First-principles data

We ran r²SCAN on a Pb dopant on a Nb site in NbS [P3m1] (1/18 substitution) and found that its density of states within about 0.4 eV of the Fermi energy is 0.603 states/eV per atom.

We ran r²SCAN on Ba8Ca [I4/mmm] and found that its unit cell dimension a is 13.23 angstrom, its cell length c is 6.573 angstrom, its ρ is 3.286 g/cm3, its average distance from each atom to its closest neighbor is 4.310 angstrom and its shortest nearest-neighbor distance is 4.291 angstrom.